DFT (PBEsol) gives the (001) surface of CaYAgS3 in P21/m (8.8 Å film) a surface energy σ of 0.4 J m⁻². DFT (PBEsol) predicts that a neutral germanium vacancy in GeMoSi₃W in P4/mmm (48-atom supercell, elemental reference states) has an E_f of 2.3 eV. DFT (PBEsol) gives oxygen-site chlorine in O₆Ru₂Sr in P3̄1m (site fraction 1/18) a net spin magnetic moment per cell of 1 μ_B and a largest on-site spin moment of 0.215 μ_B. PET-OMat-S (machine-learned potential) gives a neutral zinc vacancy in Pd₂YZn₄ in P4₂/mnm (28-atom supercell, elemental reference states) an E_f of 1.1 eV. mBEEF gives Co₂Ni in I4₁/amd a DOS near E_F (about ±0.4 eV) of 0.849 states/eV per atom, a spin polarisation in the vicinity of the Fermi level of -68.58 % and a largest on-site spin moment of 1.916 μ_B. SCAN+rVV10 predicts that the (010) Ca₂O₄Zr surface in Pbam (film thickness 14.7 Å) has a valence band maximum below the vacuum level of 5.1 eV. rVV10 predicts that Ta₃Te₂ in I4/mmm has a DOS near E_F (about ±0.2 eV) of 0.517 states/eV per atom, a shear modulus (VRH average) of 28.57 GPa, a modulus of elasticity (Hill average) of 74.83 GPa, an elastic stiffness c11 of 187.6 GPa, an elastic stiffness c12 of 73.99 GPa and an elastic stiffness c13 of 24.50 GPa. When CoPd (phase not stated) is measured, the ordered moment is 2 μB (for Co, neutron diffraction). LDA (VWN) gives CoPd in P6̄m2 a DOS near E_F (about ±0.4 eV) of 1.142 states/eV per atom, a spin polarisation in the vicinity of the Fermi level of -56.05 % and a largest on-site spin moment of 1.978 μ_B. DFT (r2SCAN) gives a neutral carbon vacancy (site 3 of 7) in C₇Hf₄NZr₄ in Cm (48-atom supercell, elemental reference states) an E_f of 2.1 eV. DFT-LDA predicts that the (001) surface of PbF3 in Fm-3m (9.0 Å film) has a valence band maximum below the vacuum level of 8.7 eV. EAM (force field) gives Al₈Ti in I4/mmm an elastic stiffness c44 of 50.60 GPa, a Poisson's ratio from the Hill-averaged bulk and shear moduli of 0.313, a longitudinal wave velocity of the polycrystalline aggregate of 7.283 km s⁻¹, an aggregate shear-wave velocity V_S of 3.801 km s⁻¹ and a θ_D^el of 497.6 K. DFT (r2SCAN) gives Ag₇In₃ in C2/m a min. internuclear distance of 2.896 Å.